Simulation summary

amorphous SiO₂ slab bearing 4.1 OH per square nanometer of surface, band of the Si-O stretch of OH bonded to Si (mixed with the bend of OH bonded to Si; motion of the slab's own bonds; the higher in wavenumber of 2 such; 2 modes per cell) at the reacting site after the step O-H* + Si(nPr)(OMe)3 → O-Si(OMe)3* + C3H8, 1.5 nm² cell; r2SCAN+rVV10 (remark: such values missed their lab check in r2SCAN+rVV10; one small patch, and a learned potential made the glass; the product may have lower forms); mean harmonic wavenumber weighted by IR intensity: 994 1/cm
HfO2 (Pca21), Zr on Hf's site next to interstitial H, charge -1, C1 symmetry, local vibrational mode: the 2nd highest of 3; RPBE at r2SCAN's lattice; ν_harm: 1323 1/cm
otherwise chlorine-saturated 2×1 silicon (001) surface, band of the bend of SiH bonded to two Cl and Si (the higher in wavenumber of 2 such; one mode per cell) at the reacting site after the step SiHCl3(g) → SiHCl2* + Cl* (at the two atoms of one dimer (bare Si and bare Si)), 2.4 nm² cell; GGA-PBEsol (remark: the product may have lower forms); ν̃_harm: 736 1/cm
amorphous InGaZnO₄ slab bearing 6.9 OH per square nanometer of surface, band of the skeletal bend at Si bonded to four O (mixed with the skeletal bend at O bonded to C and Si; rock of CH3 bonded to C; the higher in wavenumber of 2 such; one mode per cell) at the reacting site after the step O-H* + Si(OEt)4 → O-Si(OEt)3* + EtOH, 1.2 nm² cell; r2SCAN+rVV10 (remark: such values missed their lab check in r2SCAN+rVV10; one small patch, and a learned potential made the glass; the product may have lower forms); ν̃_harm: 493 1/cm; harmonic wavenumber after deuteration (H → D): 456 1/cm
(0001) surface of β-Si₃N₄ bearing 6.0 NH₂ and 6.0 NH per square nanometer, band of the N-H stretch of hydrogen-bonded NH bonded to two Si (one mode per cell) at the reacting site after the step N-H* + HfI4 → N-HfI3* + HI, 1.5 nm² cell; GGA-PBEsol (remark: such values missed their lab check in r2SCAN+rVV10; the product may have lower forms); ν̃_harm: 2779 1/cm
GaAs(110) with 1 ML OH atop surface Ga and 1 ML H atop surface As (one per site), band of the Ga-O stretch of OH bonded to Ga (6 modes per cell), 1.4 nm² cell; GGA-PBEsol; mean harmonic wavenumber weighted by IR intensity: 615 1/cm
indium phosphide, N-on-P substitution complexed with a Si-on-In substitution (NP–SiIn), charge +1, C3v symmetry, local vibrational mode: the 3rd highest of 6; r²SCAN (remark: may lie within the host's longitudinal optical band); ν_harm: 357 1/cm; harmonic wavenumber for a supercell of 64 lattice sites with single-k-point sampling: 354 1/cm; ω_harm (defect ²⁸Si → ³⁰Si): 354 1/cm; harmonic LVM frequency (defect nitrogen as ¹⁵N instead of ¹⁴N): 355 1/cm
rutile tin dioxide (P4₂/mnm, #136), N-on-O substitution complexed with a Zn-on-Sn substitution (NO–ZnSn), charge +3, C1 symmetry, local vibrational mode: the 3rd highest of 3; r²SCAN (remark: its lab check passed, but had no case like this; may lie within the host's longitudinal optical band); ν_harm: 816 1/cm; harmonic LVM frequency (defect nitrogen as ¹⁵N instead of ¹⁴N): 812 1/cm
aluminum nitride, C-on-N substitution (CN), charge +4, Cs symmetry, local vibrational mode: the only one, mainly a stretch of N-C; RPBE at r2SCAN's lattice; ν_harm: 1383 1/cm
4H-silicon carbide, As-on-Si substitution complexed with interstitial C (As_Si–Cᵢ), 4H polytype, charge 0, Cs symmetry, local vibrational mode: the 2nd highest of 2, mostly of atoms other than the defect's C, in a phonon gap; PBEsol at r2SCAN's lattice (remark: its lab check passed, but had no case like this); ν_harm: 706 1/cm
germanium, substitutional As impurity complexed with the F interstitial (As_Ge–Fᵢ), at the measured lattice, charge 0, C3v symmetry, local vibrational mode: the only one, mainly a stretch of Ge-F; RPBE (remark: the cell may be too small); harmonic wavenumber for a supercell of 64 lattice sites with single-k-point sampling: 304 1/cm
gallium nitride, P-on-N substitution complexed with a P-on-N substitution (PN–PN), charge +2, Cs symmetry, local vibrational mode: the 2nd highest of 4, in a phonon gap; RPBE at r2SCAN's lattice (remark: its lab check passed, but had no case like this); ν_harm: 442 1/cm